Relaxed structures from a DFT study of interstitial O near the interface of amorphous HfO2 on monolayer WS2

They can include metastable forms and reference structures, such as a clean host or a free molecule. Learned potentials proposed many of the starting structures, and made any amorphous part.

A periodic cell (H8Hf46O97S32W16, charge -2), relaxed in r2SCAN+rVV10:
199
Lattice="12.6808 0 0 0 10.9819 0 0 0 19.6542" pbc="T T T"
S 1.307 1.368 1.536
S 4.459 1.373 1.546
S 7.626 1.37 1.521
S 10.819 1.375 1.541
S 6.041 4.116 1.526
S 9.234 4.1 1.521
S 12.41 4.104 1.526
S 1.315 6.857 1.525
S 7.628 6.864 1.51
S 10.821 6.85 1.492
S 2.901 9.618 1.538
S 9.227 9.63 1.538
S 12.418 9.613 1.499
S 2.882 4.111 1.556
S 4.452 6.875 1.56
S 6.045 9.617 1.563
W 12.403 0.443 3.091
W 2.879 0.458 3.117
W 6.05 0.463 3.112
W 9.217 0.468 3.091
W 1.3 3.192 3.115
W 4.47 3.201 3.111
W 7.637 3.205 3.078
W 10.82 3.208 3.099
W 2.885 5.943 3.115
W 9.224 5.948 3.059
W 12.402 5.944 3.078
W 6.055 5.95 3.092
W 1.308 8.689 3.082
W 4.469 8.697 3.122
W 7.636 8.687 3.087
W 10.833 8.683 3.055
S 9.222 4.131 4.642
S 7.653 6.861 4.64
S 10.8 6.856 4.615
S 9.244 9.583 4.609
S 12.403 9.584 4.629
S 1.276 1.355 4.668
S 4.465 1.374 4.683
S 7.636 1.386 4.662
S 10.8 1.365 4.654
S 2.89 4.112 4.684
S 6.067 4.124 4.654
S 12.397 4.133 4.663
S 1.296 6.863 4.661
S 4.479 6.857 4.678
S 2.874 9.602 4.675
S 6.068 9.607 4.681
H 9 10.096 6.759
H 8.998 3.416 7.111
O 2.39 1.947 7.166
H 11.059 7.441 7.184
O 12.03 2.559 7.317
O 11.848 10.623 7.285
H 6.213 5.53 7.359
O 12.004 7.52 7.361
O 9.079 10.824 7.384
O 6.689 6.368 7.48
Hf 10.711 1.161 7.595
O 1.641 4.692 7.624
O 5.305 3.885 7.73
O 3.656 6.529 7.794
O 4.294 9.793 7.814
O 8.884 2.835 7.881
O 1.884 9.781 7.968
O 5.165 1.129 8.239
O 10.963 4.995 8.188
Hf 1.005 2.798 8.348
Hf 3.095 0.542 8.355
Hf 3.601 4.638 8.433
Hf 12.653 9.242 8.444
Hf 0.085 5.794 8.47
O 7.55 8.982 8.511
Hf 6.612 2.671 8.609
Hf 3.242 8.209 8.658
Hf 5.962 10.221 8.82
O 1.269 7.468 8.935
O 7.438 0.758 9.259
O 0.949 1.064 9.309
Hf 7.162 7.004 9.257
O 9.129 6.521 9.372
O 10.651 8.914 9.437
O 10.419 0.729 9.485
O 3.049 2.882 9.547
Hf 9.61 4.469 9.523
O 7.487 4.558 9.474
Hf 9.04 10.097 9.479
O 5.268 7.997 9.576
O 0.534 4.26 9.818
O 3.118 0.072 10.322
O 12.085 6.565 10.28
O 5.873 2.793 10.443
O 3.942 5.151 10.354
O 0.445 9.574 10.376
O 11.059 3.207 10.491
O 2.988 8.014 10.707
O 5.778 10.493 10.729
O 8.492 2.745 10.929
Hf 10.194 7.387 10.936
O 8.44 8.594 10.902
Hf 1.117 0.381 11.177
O 6.554 6.275 11.164
Hf 0.916 7.726 11.199
Hf 10.236 1.64 11.341
O 10.221 5.356 11.337
Hf 4.565 6.86 11.331
O 8.766 0.049 11.369
Hf 6.909 1.141 11.394
Hf 3.733 3.083 11.492
Hf 12.208 4.694 11.55
Hf 7.029 4.26 11.58
O 1.287 5.735 11.925
Hf 4.111 10.405 12.039
O 1.977 2.07 12.12
O 11.662 8.179 12.137
O 12.004 0.765 12.153
O 4.787 1.435 12.158
O 5.212 4.237 12.5
O 5.107 8.601 12.468
O 2.104 10.18 12.473
Hf 8.261 9.375 12.789
O 7.036 2.407 13.039
O 9.276 7.447 13.026
O 8.278 4.73 13.122
O 1.548 7.922 13.075
O 6.88 10.814 13.082
O 12.419 3.575 13.221
O 3.826 6.493 13.241
O 9.878 1.798 13.334
O 2.878 3.983 13.493
O 9.968 9.911 13.517
O 12.155 6.186 13.784
Hf 1.772 6.08 13.932
O 4.144 10.863 13.951
Hf 11.265 0.41 14.138
Hf 1.384 2.62 14.06
Hf 11.077 7.969 14.062
O 6.06 6.055 14.337
Hf 5.091 7.848 14.345
Hf 5.768 0.862 14.41
Hf 8.534 3.016 14.357
O 7.237 8.389 14.437
Hf 1.685 9.464 14.397
Hf 4.658 4.559 14.477
Hf 8.091 6.339 14.456
O 12.295 9.605 14.514
O 1.601 0.542 14.645
O 4.833 2.56 15.109
O 3.469 8.752 15.087
O 10.02 6.222 15.206
O 12.447 1.861 15.33
O 0.959 4.54 15.264
Hf 11.581 4.819 15.259
O 1.242 7.508 15.395
O 10.198 3.319 15.537
O 7.504 1.755 15.567
O 7.828 4.554 15.567
O 3.335 5.727 15.554
O 10.217 0.555 15.804
O 5.8 10.295 15.784
O 9.964 8.746 15.905
O 2.334 2.598 16.047
O 5.316 7.786 16.446
O 7.904 6.965 16.541
O 5.317 4.53 16.645
O 11.986 6.453 16.609
Hf 1.332 0.737 16.695
Hf 7.109 8.925 16.653
O 1.672 9.684 16.69
Hf 3.936 9.482 16.913
Hf 11.27 2.11 17.042
Hf 4.275 2.47 17.082
Hf 1.304 3.985 17.244
O 11.907 4.065 17.212
Hf 10.186 7.14 17.159
O 3.381 0.547 17.291
Hf 0.86 7.722 17.269
O 8.127 10.545 17.284
O 12.112 0.166 17.406
Hf 7.217 5.099 17.372
Hf 10.301 10.211 17.354
Hf 7.758 1.574 17.519
Hf 3.827 5.989 17.468
O 1.68 5.904 17.885
O 3.086 7.912 17.892
O 11.648 8.517 17.941
O 5.818 1.591 17.968
O 0.66 2.221 18.011
O 3.291 3.967 18.079
O 9.78 1.338 18.203
O 7.818 3.46 18.2
O 5.692 9.414 18.249
O 9.212 5.66 18.278
O 9.018 8.523 18.325
H 9.593 4.843 18.618
O 5.694 6.114 18.592
H 5.879 10.297 18.602
H 5.844 7 18.947
H 8.921 8.402 19.273

A periodic cell (H8Hf46O97S32W16), relaxed in r2SCAN+rVV10:
199
Lattice="12.6808 0 0 0 10.9819 0 0 0 19.6542" pbc="T T T"
S 1.366 1.413 1.515
S 4.514 1.417 1.522
S 7.684 1.411 1.489
S 10.88 1.417 1.514
S 9.296 4.137 1.501
S 12.472 4.143 1.508
S 6.098 4.15 1.502
S 1.374 6.897 1.506
S 4.504 6.916 1.535
S 7.689 6.899 1.481
S 10.881 6.883 1.47
S 2.956 9.66 1.51
S 6.104 9.658 1.524
S 9.291 9.669 1.498
S 12.48 9.652 1.472
S 2.94 4.154 1.55
W 9.281 5.984 3.038
W 10.892 8.722 3.022
W 2.938 0.498 3.091
W 6.109 0.501 3.079
W 9.275 0.505 3.056
W 12.459 0.481 3.064
W 1.357 3.233 3.1
W 4.533 3.24 3.094
W 7.696 3.242 3.053
W 10.879 3.245 3.079
W 2.945 5.99 3.099
W 6.114 5.989 3.059
W 12.463 5.983 3.058
W 1.368 8.729 3.059
W 4.53 8.741 3.088
W 7.694 8.727 3.05
S 1.331 1.388 4.637
S 7.695 1.42 4.631
S 10.851 1.396 4.629
S 6.131 4.167 4.63
S 9.278 4.167 4.621
S 12.451 4.173 4.644
S 1.354 6.906 4.642
S 4.551 6.905 4.639
S 7.707 6.902 4.612
S 10.857 6.9 4.589
S 2.937 9.642 4.649
S 6.13 9.647 4.646
S 9.299 9.621 4.571
S 12.459 9.621 4.601
S 4.528 1.408 4.657
S 2.956 4.157 4.671
H 9 10.082 6.703
H 11.222 7.373 7.011
H 9.002 3.366 7.144
O 2.434 1.881 7.16
O 12.054 2.539 7.292
O 3.533 6.681 7.346
O 11.888 10.62 7.302
H 6.311 5.386 7.438
O 12.102 7.456 7.4
O 9.131 10.768 7.367
Hf 10.716 1.165 7.558
O 1.529 4.74 7.579
O 6.627 6.297 7.572
O 5.308 3.868 7.757
O 8.944 2.791 7.927
O 4.279 9.707 7.866
O 1.889 9.688 8.013
Hf 3.577 4.83 8.105
Hf 1.071 2.794 8.245
Hf 3.065 0.413 8.328
O 5.131 1.042 8.27
O 11.037 4.915 8.343
Hf 12.628 9.234 8.446
O 7.548 8.94 8.503
Hf 0.087 5.794 8.579
Hf 6.517 2.561 8.662
Hf 3.246 8.078 8.662
Hf 5.95 10.148 8.868
O 1.26 7.463 9.098
O 7.468 0.653 9.266
O 1.025 1.117 9.312
Hf 7.176 6.99 9.293
O 2.97 3.265 9.397
O 9.12 6.422 9.394
O 10.673 8.839 9.431
Hf 9.069 10.053 9.425
O 10.447 0.724 9.46
O 7.461 4.425 9.514
Hf 9.586 4.381 9.581
O 5.277 8.021 9.592
O 3.482 5.863 9.828
O 0.681 4.223 10.022
O 3.131 0.161 10.339
O 12.105 6.51 10.435
O 0.422 9.649 10.392
O 5.957 2.54 10.548
O 11.121 3.213 10.598
O 3.023 8.283 10.85
O 5.753 10.545 10.793
O 8.42 8.534 10.871
O 8.564 2.697 11
Hf 10.169 7.35 10.953
Hf 1.118 0.46 11.195
Hf 2.485 3.98 11.193
O 6.519 6.21 11.154
Hf 0.866 7.851 11.224
Hf 10.301 1.58 11.34
Hf 4.552 6.86 11.318
O 8.864 10.938 11.338
Hf 7.072 1.023 11.435
O 10.15 5.327 11.401
Hf 6.972 4.131 11.54
O 4.464 4.656 11.526
Hf 12.078 4.713 11.708
Hf 3.999 10.13 11.863
O 1.401 5.601 11.958
O 1.705 2.298 12.063
O 11.615 8.226 12.148
O 12.008 0.738 12.208
O 5.223 8.544 12.461
O 2.052 10.264 12.536
O 5.191 4.07 12.638
Hf 8.248 9.279 12.792
O 9.257 7.384 13.028
O 4.52 0.585 13.073
O 6.945 2.357 13.055
O 8.192 4.671 13.113
O 1.495 7.905 13.089
O 7.089 10.825 13.19
O 9.814 1.724 13.321
O 3.782 6.537 13.267
O 12.292 3.587 13.384
O 9.942 9.835 13.546
O 2.762 4.068 13.616
O 12.131 6.143 13.677
Hf 1.783 6.084 14.024
Hf 11.031 7.95 14.089
Hf 11.171 0.374 14.167
Hf 1.343 2.627 14.162
Hf 8.526 3.005 14.35
O 5.995 5.984 14.388
Hf 5.061 7.81 14.35
O 7.198 8.324 14.434
Hf 1.597 9.467 14.422
Hf 5.879 0.897 14.455
Hf 8.035 6.28 14.455
Hf 4.581 4.516 14.622
O 12.239 9.597 14.574
O 1.72 0.568 14.697
O 3.551 9.104 14.866
O 4.795 2.513 15.203
Hf 11.545 4.791 15.225
O 9.976 6.181 15.191
O 0.918 4.562 15.339
O 12.443 1.78 15.371
O 1.347 7.535 15.421
O 10.184 3.273 15.511
O 7.507 1.787 15.595
O 7.807 4.524 15.586
O 3.316 5.769 15.617
O 5.713 10.3 15.679
O 10.173 0.549 15.839
O 9.921 8.724 15.913
O 2.281 2.627 16.126
O 5.226 7.828 16.405
O 11.975 6.547 16.461
O 7.848 6.95 16.537
Hf 7.068 8.912 16.634
Hf 1.283 0.738 16.737
O 5.26 4.511 16.703
O 1.638 9.683 16.673
Hf 3.884 9.504 16.881
Hf 11.223 2.1 17.07
Hf 4.23 2.45 17.168
O 11.825 4.097 17.207
Hf 10.157 7.125 17.15
O 8.073 10.537 17.216
O 3.335 0.54 17.337
Hf 1.227 4.001 17.32
Hf 0.816 7.736 17.29
O 12.069 0.139 17.434
Hf 7.196 5.088 17.392
Hf 10.254 10.194 17.387
Hf 7.738 1.567 17.562
Hf 3.773 5.987 17.552
O 1.601 5.93 17.933
O 3.045 7.923 17.859
O 5.795 1.56 17.994
O 0.559 2.227 18.036
O 11.601 8.48 17.968
O 3.226 3.984 18.131
O 9.745 1.295 18.228
O 7.801 3.45 18.213
O 5.635 9.479 18.176
O 9.17 5.662 18.271
O 8.955 8.521 18.299
H 5.814 10.363 18.535
O 5.674 6.138 18.566
H 9.553 4.876 18.677
H 5.841 6.962 19.039
H 8.844 8.357 19.241

A periodic cell (H8Hf46O97S32W16, charge +1, net moment 1 μB), relaxed in r2SCAN+rVV10:
199
Lattice="12.6808 0 0 0 10.9819 0 0 0 19.6542" pbc="T T T"
S 1.359 1.401 1.535
S 4.509 1.406 1.543
S 7.675 1.405 1.51
S 10.872 1.408 1.53
S 6.09 4.146 1.522
S 9.282 4.132 1.515
S 12.463 4.134 1.523
S 1.366 6.884 1.523
S 7.677 6.891 1.5
S 10.87 6.877 1.486
S 2.95 9.648 1.534
S 6.094 9.649 1.547
S 12.471 9.644 1.49
S 9.281 9.661 1.511
S 2.934 4.142 1.561
S 4.503 6.904 1.555
W 10.882 8.716 3.037
W 2.93 0.489 3.11
W 6.101 0.493 3.097
W 9.268 0.498 3.068
W 12.45 0.474 3.082
W 1.35 3.222 3.114
W 4.523 3.231 3.109
W 7.686 3.237 3.069
W 10.867 3.239 3.088
W 2.938 5.976 3.112
W 6.106 5.981 3.083
W 9.271 5.979 3.051
W 12.45 5.973 3.071
W 1.357 8.716 3.074
W 4.521 8.726 3.109
W 7.688 8.72 3.066
S 7.692 1.413 4.643
S 10.844 1.395 4.637
S 6.121 4.157 4.647
S 9.272 4.162 4.632
S 1.344 6.892 4.65
S 7.702 6.897 4.626
S 10.849 6.892 4.6
S 9.293 9.618 4.584
S 12.449 9.614 4.611
S 1.329 1.384 4.656
S 4.521 1.401 4.67
S 2.942 4.144 4.677
S 12.441 4.161 4.652
S 4.536 6.89 4.663
S 2.928 9.629 4.659
S 6.124 9.638 4.66
H 9.046 10.089 6.727
H 11.176 7.418 7.103
O 2.456 2.04 7.212
H 9.009 3.411 7.176
O 11.837 10.649 7.25
O 12.024 2.572 7.311
H 6.274 5.42 7.418
O 12.096 7.507 7.382
O 9.101 10.802 7.372
O 6.715 6.283 7.515
Hf 10.686 1.198 7.6
O 1.566 4.769 7.613
O 3.609 6.613 7.615
O 5.297 3.877 7.785
O 4.282 9.783 7.804
O 8.925 2.8 7.929
O 1.879 9.775 7.944
O 5.146 1.089 8.241
Hf 3.072 0.52 8.315
Hf 1 2.858 8.338
Hf 3.564 4.723 8.288
O 10.995 4.99 8.353
Hf 12.626 9.294 8.401
O 7.555 8.95 8.485
Hf 0.089 5.825 8.6
Hf 3.24 8.21 8.635
Hf 6.561 2.594 8.666
Hf 5.964 10.191 8.814
O 1.286 7.523 9.086
O 7.462 0.674 9.262
O 0.976 1.115 9.282
Hf 7.182 7.005 9.252
O 9.101 6.432 9.434
O 10.672 8.835 9.412
Hf 9.068 10.044 9.441
O 10.446 0.7 9.485
O 5.275 8.031 9.548
O 2.944 3.184 9.582
O 7.45 4.417 9.557
Hf 9.59 4.4 9.626
O 0.548 4.25 9.9
O 3.669 5.547 10.167
O 3.102 0.182 10.306
O 0.389 9.721 10.342
O 5.907 2.55 10.525
O 12.186 6.552 10.483
O 11.088 3.18 10.602
O 5.732 10.518 10.736
O 3.073 8.338 10.779
O 8.426 8.533 10.872
O 8.513 2.655 11.016
Hf 10.196 7.347 10.96
O 6.497 6.218 11.11
Hf 1.11 0.537 11.187
Hf 0.853 7.982 11.197
Hf 4.615 6.943 11.315
O 8.82 10.931 11.348
Hf 7.02 1.046 11.422
Hf 10.258 1.571 11.363
O 10.237 5.336 11.39
Hf 2.945 3.958 11.468
Hf 6.853 4.157 11.573
Hf 12.184 4.664 11.658
Hf 3.981 10.14 11.818
O 1.51 5.374 11.989
O 1.747 2.3 12.102
O 12.003 0.754 12.226
O 11.618 8.282 12.151
O 4.892 4.263 12.294
O 5.204 8.584 12.485
O 1.996 10.204 12.454
O 4.615 1.106 12.628
Hf 8.244 9.291 12.781
O 9.268 7.392 13.008
O 1.513 7.862 13.042
O 6.899 2.421 13.065
O 8.195 4.682 13.061
O 6.996 10.814 13.138
O 3.756 6.533 13.162
O 9.794 1.697 13.345
O 12.272 3.57 13.392
O 9.923 9.84 13.565
O 4.188 0.096 13.656
O 2.791 3.994 13.699
O 12.175 6.144 13.653
Hf 1.793 6.057 14
Hf 11.048 7.93 14.084
Hf 11.175 0.357 14.179
Hf 1.302 2.593 14.158
O 6.019 5.96 14.22
Hf 8.535 3.029 14.318
Hf 8.049 6.29 14.419
Hf 5.031 7.755 14.353
O 7.184 8.319 14.41
Hf 1.599 9.439 14.394
Hf 5.926 0.919 14.454
Hf 4.64 4.47 14.46
O 12.239 9.567 14.585
O 1.639 0.527 14.673
O 3.539 9.045 14.905
O 4.794 2.503 15.141
Hf 11.559 4.777 15.19
O 9.987 6.166 15.153
O 0.937 4.554 15.332
O 12.422 1.781 15.389
O 1.36 7.521 15.386
O 10.173 3.277 15.514
O 7.794 4.527 15.542
O 3.428 5.811 15.497
O 7.52 1.763 15.564
O 5.766 10.32 15.735
O 10.175 0.537 15.859
O 9.898 8.716 15.919
O 2.264 2.58 16.12
O 11.978 6.562 16.407
O 5.263 7.796 16.387
O 7.853 6.93 16.502
O 5.283 4.5 16.63
Hf 7.093 8.91 16.611
Hf 1.274 0.714 16.736
O 1.638 9.666 16.667
Hf 3.91 9.504 16.879
Hf 11.218 2.102 17.079
Hf 4.232 2.452 17.112
Hf 10.161 7.104 17.128
O 11.832 4.103 17.192
O 3.34 0.527 17.322
Hf 1.231 3.98 17.304
Hf 0.827 7.728 17.253
O 8.087 10.526 17.268
Hf 7.187 5.079 17.355
Hf 10.258 10.177 17.398
O 12.067 0.13 17.456
Hf 7.742 1.56 17.541
Hf 3.801 5.982 17.463
O 3.074 7.91 17.835
O 1.626 5.921 17.869
O 5.796 1.582 17.966
O 0.554 2.219 18.047
O 11.608 8.453 17.964
O 3.249 3.988 18.079
O 9.742 1.305 18.248
O 7.811 3.448 18.187
O 5.665 9.399 18.197
O 9.17 5.657 18.266
O 8.966 8.485 18.305
H 9.547 4.838 18.611
O 5.664 6.123 18.554
H 5.868 10.27 18.571
H 5.817 7.008 18.91
H 8.837 8.26 19.23

A periodic cell (H8Hf46O97S32W16, charge -1, net moment 1 μB), relaxed in r2SCAN+rVV10:
199
Lattice="12.6808 0 0 0 10.9819 0 0 0 19.6542" pbc="T T T"
S 1.511 1.491 1.54
S 7.816 1.491 1.52
S 11.017 1.491 1.525
S 6.235 4.233 1.533
S 9.427 4.213 1.516
S 12.611 4.218 1.527
S 1.516 6.971 1.53
S 7.816 6.976 1.507
S 11.018 6.96 1.481
S 3.099 9.736 1.545
S 9.428 9.747 1.504
S 12.623 9.73 1.49
S 4.656 1.495 1.558
S 3.086 4.235 1.571
S 4.651 6.999 1.567
S 6.24 9.744 1.567
W 9.418 6.063 3.049
W 11.029 8.802 3.032
W 3.077 0.578 3.123
W 6.248 0.585 3.116
W 9.416 0.582 3.071
W 12.599 0.562 3.084
W 1.498 3.312 3.121
W 4.67 3.32 3.123
W 7.833 3.322 3.078
W 11.015 3.32 3.091
W 3.087 6.068 3.126
W 6.249 6.07 3.094
W 12.597 6.058 3.075
W 1.503 8.803 3.083
W 4.668 8.814 3.126
W 7.839 8.807 3.072
S 10.994 1.476 4.644
S 9.422 4.249 4.633
S 7.852 6.983 4.634
S 10.992 6.979 4.595
S 9.448 9.702 4.585
S 12.592 9.7 4.616
S 1.474 1.475 4.668
S 4.665 1.492 4.69
S 7.845 1.5 4.656
S 3.087 4.234 4.691
S 6.27 4.245 4.659
S 12.584 4.245 4.661
S 1.486 6.978 4.662
S 4.684 6.98 4.679
S 3.069 9.717 4.674
S 6.276 9.724 4.674
H 9.143 10.144 6.734
H 9.366 3.365 7.099
H 11.162 7.379 7.152
O 2.523 1.946 7.324
O 3.571 6.571 7.294
O 11.924 10.564 7.308
O 12.193 2.534 7.368
H 6.304 5.376 7.408
O 12.102 7.466 7.355
O 9.186 10.869 7.365
O 6.686 6.266 7.497
O 1.603 4.663 7.606
Hf 10.841 1.172 7.674
O 5.274 3.818 7.661
O 9.212 2.767 7.848
O 4.271 9.661 7.778
O 1.889 9.592 8
Hf 3.581 4.751 8.2
O 10.956 4.99 8.157
Hf 3.027 0.319 8.325
O 5.066 1.002 8.259
O 7.578 9.003 8.37
Hf 1.109 2.787 8.487
Hf 0.081 5.741 8.506
Hf 12.645 9.172 8.473
Hf 6.448 2.536 8.63
Hf 3.341 7.959 8.645
Hf 5.934 10.13 8.804
O 1.352 7.341 9.076
O 7.415 0.718 9.219
Hf 7.158 7.091 9.194
O 0.971 1.004 9.35
O 7.508 4.216 9.428
O 9.056 6.404 9.353
O 10.622 8.832 9.387
Hf 9.043 10.077 9.415
O 10.481 0.649 9.531
Hf 9.61 4.391 9.466
O 5.334 8.11 9.472
O 3.059 3.264 9.727
O 3.781 5.933 9.753
O 0.46 4.227 9.86
O 3.132 0.157 10.326
O 12.048 6.546 10.287
O 0.427 9.523 10.417
O 5.735 2.626 10.493
O 10.997 3.15 10.512
O 8.367 8.529 10.793
O 5.795 10.469 10.754
O 6.533 6.126 10.946
Hf 10.137 7.329 10.896
O 3.098 8.205 10.891
O 8.42 2.604 11.07
Hf 1.062 0.321 11.245
Hf 0.913 7.676 11.208
O 10.184 5.307 11.322
O 8.736 10.939 11.31
Hf 10.193 1.571 11.361
Hf 4.589 6.646 11.439
Hf 6.912 1.09 11.453
Hf 6.948 4.174 11.505
Hf 3.658 2.841 11.613
Hf 12.143 4.668 11.589
Hf 4.057 9.97 11.781
O 1.253 5.705 11.959
O 11.574 8.131 12.127
O 11.944 0.701 12.215
O 1.82 2.037 12.156
O 4.931 4.462 12.19
O 5.433 8.292 12.256
O 4.638 1.219 12.404
O 2.131 10.224 12.556
Hf 8.134 9.307 12.715
O 6.771 2.531 13.02
O 9.143 7.405 12.978
O 8.161 4.718 13.061
O 1.421 7.939 13.107
O 7.079 10.957 13.198
O 9.733 1.718 13.341
O 12.297 3.538 13.264
O 3.672 6.581 13.314
O 2.844 3.872 13.514
O 9.85 9.819 13.488
O 4.629 10.085 13.683
O 12.067 6.155 13.765
Hf 1.659 6.084 13.972
Hf 10.951 7.943 14.032
Hf 1.282 2.575 14.114
Hf 11.076 0.345 14.162
O 5.936 6.103 14.208
Hf 5.619 0.779 14.342
Hf 8.39 2.998 14.303
Hf 4.977 8.048 14.29
Hf 7.951 6.326 14.407
Hf 1.541 9.448 14.444
Hf 4.567 4.593 14.468
O 7.152 8.453 14.466
O 12.169 9.585 14.549
O 1.692 0.509 14.733
O 4.684 2.483 15.082
Hf 11.458 4.785 15.223
O 9.906 6.208 15.166
O 3.314 8.818 15.185
O 12.36 1.717 15.332
O 0.846 4.495 15.263
O 1.153 7.484 15.432
O 7.343 1.725 15.489
O 10.075 3.277 15.485
O 7.69 4.541 15.503
O 3.196 5.628 15.557
O 10.065 0.522 15.839
O 9.844 8.739 15.927
O 5.6 10.389 15.931
O 2.194 2.571 16.099
O 5.216 7.793 16.366
O 7.786 6.934 16.506
O 5.208 4.509 16.579
O 11.872 6.431 16.585
Hf 7.008 8.899 16.63
Hf 1.207 0.695 16.762
O 1.514 9.644 16.792
Hf 11.128 2.069 17.034
Hf 3.833 9.468 17.006
Hf 4.157 2.43 17.063
Hf 10.065 7.111 17.133
O 11.772 4.028 17.171
Hf 1.169 3.957 17.262
Hf 7.107 5.078 17.329
Hf 0.729 7.688 17.307
O 7.999 10.521 17.307
O 3.247 0.525 17.381
Hf 7.621 1.548 17.449
Hf 10.163 10.177 17.404
O 11.962 0.137 17.455
Hf 3.703 5.936 17.465
O 1.549 5.867 17.911
O 3.002 7.848 17.929
O 5.715 1.63 17.984
O 0.508 2.202 18.04
O 11.515 8.463 17.976
O 7.747 3.439 18.12
O 3.192 3.944 18.077
O 9.643 1.326 18.208
O 9.084 5.651 18.273
O 8.873 8.482 18.325
O 5.624 9.232 18.308
O 5.584 6.095 18.549
H 9.454 4.816 18.582
H 5.72 7.013 18.829
H 5.872 10.05 18.759
H 8.718 8.238 19.242
